Calculated properties

rev-vdW-DF2 predicts that the reaction Rh(EtCp)(chd)* → Rh(EtCp)* + chd* on Rh(111) precovered with 10.2 H per nm² (1.57 nm² cell, chd: 1,3-cyclohexadiene) (remark: DFT didn't follow the whole path) has a Rh-C bond length in the transition state (breaking bond) of 2.73 Å, an imaginary frequency of the transition state (magnitude, rigid slab) of 59 cm-1, a Q_ads^TS (Bader, net) of -0.15 e and a zero-point energy correction to the forward activation energy of -0.11 eV.